{"formula": "(312̄)-oriented Ag8 Au3 surface", "sg": "#12", "xc": "r2SCAN", "WF [eV]": 4.58}
{"formula": "HfZrSb", "sg": "Pnma", "xc": "the Boltzmann equation for a metal (r²SCAN, scaled by Ziman's formula, with PBEsol's spin-orbit correction)", "phonon-limited resistivity at 77 K from the Ziman formula (r2SCAN, including any spin-orbit correction) [μΩ cm]": 11.43}
{"formula": "Ag3 Li1 O2", "sg": "#72", "case": "element: Ag", "xc": "r²SCAN, harmonic", "single-axis r.m.s. atomic displacement √⟨u²⟩ of Ag at T = 298 K (r2SCAN meta-GGA) [Å]": 0.1184}
{"formula": "As1 In1 Mg2 N4", "sg": "#31", "xc": "r2SCAN", "phonon thermal conductivity κph in the direction where it is highest, from the Boltzmann equation with r2SCAN at room temperature [W/m-K]": 40.34}
{"formula": "Hg2 In9 Sr3", "sg": "#71", "xc": "r2SCAN", "average volume per atom [Å³ per atom]": 27.9}
{"formula": "Ti2AlN", "sg": "P63/mmc", "xc": "r2SCAN", "r2SCAN electron-phonon resistivity at room temperature in the lowest-resistivity direction, including any SOC correction [μΩ cm]": 15.91}
{"formula": "Co1 Ge1 La1", "sg": "#129", "xc": "r2SCAN", "density [g/cm3]": 7.07, "energy above the lowest-energy combination of other phases [meV per atom]": 37, "atomization energy per atom [eV per atom]": 4.78, "density of states at the Fermi energy [per eV per atom]": 0.43}
{"formula": "C1 Ca1 N2", "sg": "#166", "xc": "r²SCANh", "net magnetization [Bohr magnetons per atom]": 0.00}
{"formula": "Hf1 Pt4 Zn3", "sg": "#51", "xc": "r2SCAN", "net magnetization [Bohr magnetons per atom]": 0.00}
{"formula": "As4 Os1", "sg": "#20", "xc": "r2SCAN", "κL along a at room temperature (BTE, r2SCAN) [W/m-K]": 14.44, "component of the lattice thermal conductivity tensor along b at room temperature (DFT-r2SCAN, BTE) [W/m-K]": 11.09, "lattice thermal conductivity along the c axis at room temperature (BTE, r2SCAN) [W/m-K]": 11.43, "cutoff MFP giving half of the total lattice thermal conductivity at room temperature by the BTE with the r2SCAN meta-GGA [nm]": 78.7, "isotope-pure κph at room temperature, averaged over directions (BTE, r2SCAN) [W/m-K]": 12.36, "4-phonon to total scattering rate ratio for heat-carrying modes (phonon BTE, r2SCAN, 300 K) [%]": 2.7}
{"formula": "N5 Ta1 Y4", "sg": "#79", "xc": "r2SCAN", "E_f [eV per atom]": -1.78}
{"formula": "C1 Hf3 Sb1", "sg": "#63", "xc": "linear response in r²SCAN", "λe-ph": 0.40}